RuTl2Cl2Br4 (space group C2/m) | r2SCAN | volume: 29.1 Å³ per atom
C$_{6}$H$_{28}$N$_{6}$S$_{6}$Si$_{2}$ (space group No. 2) | MACE-MPA-0 (machine-learned potential) | volume: 11.3 Å³ per atom
Sr$_{4}$Ga$_{6}$O$_{12}$S (space group No. 217), (001) biaxial strain, ε = +1.5% | PBEsol | mean electron effective mass: 0.40 electron masses
Pb$_{3}$CdSSe$_{3}$ (space group No. 99), (001) biaxial strain, ε = +1% | r2SCAN | volume: 27.8 Å³ per atom
ZrTi$_{2}$NiSi$_{4}$ (space group No. 6), (001) biaxial strain, ε = -2.4% | PBEsol | density of states within about 0.2 eV of the Fermi level: 0.582 states/eV per atom | energy relative to the unstrained cell: 10.31 meV/atom | mean in-plane stress, positive in tension: -4.420 GPa
HfNbSe$_{3}$Te (space group No. 6) | r²SCAN+rVV10 | mean distance from the Nb site to its 6 nearest neighbours: 2.670 Å
Rb$_{2}$SiSb$_{2}$ (space group No. 72), (010) biaxial strain, ε = +1% | r²SCAN+D3(BJ)-ATM | energy relative to the unstrained cell: 1.181 meV/atom | mean in-plane stress, positive in tension: 0.480 GPa
HfZrTi2Te8 (space group P2/m), -2.25% uniaxial strain along [100] | rev-vdW-DF2 | volume: 27.9 Å³ per atom
ordered NbPdSi$_{0.75}$Ge$_{0.25}$ (space group No. 6), uniaxial strain ε = -1.2% along [010] | r2SCAN | longest distance from Pd to its first shell of neighbours: 3.140 Å | mean transverse strain: 0.505 %
CaRuN$_{3}$ (space group No. 63) | PET-OMat-S (machine-learned potential) | lowest optical phonon at the zone centre (negative if imaginary): -128.3 cm⁻¹
CdZn$_{2}$SeTe$_{2}$ (space group No. 156) | PBEsol+D3(BJ) | calculated band gap: 0.18 eV
AgIn$_{4}$AlSe$_{8}$ (space group No. 111) | PBEsol | elastic constant C33: 36.94 GPa | elastic constant C44: 18.69 GPa | Poisson's ratio (Hill average): 0.282 | longitudinal speed of sound in a polycrystal: 3.078 km/s | transverse speed of sound in a polycrystal: 1.697 km/s | elastic Debye temperature: 186.9 K
Ni2CuGa (space group P4/mmm) | HSE06 | bulk modulus: 173 GPa
MnPd$_{4}$Cu (space group No. 2) | PBEsol+DMFT | largest lasting moment of a d shell in the paramagnet: 4.002 μB | largest instantaneous moment of a d shell: 4.089 μB
Li$_{2}$AgF$_{3}$ (space group No. 164), 1.5 GPa | LDA | calculated band gap: 1.94 eV
Ga7AlTe3Se5 (space group P3m1) | MACE-MPA-0+D3(BJ) (machine-learned potential) | shear modulus (Hill average): 18.89 GPa | Young's modulus (Hill average): 47.78 GPa | elastic constant C11: 74.32 GPa | elastic constant C12: 22.49 GPa | elastic constant C13: 17.52 GPa | elastic constant C33: 48.64 GPa